CeUSbN2 (I4mm) by r²SCAN => cell volume per atom 19.4 Å³ per atom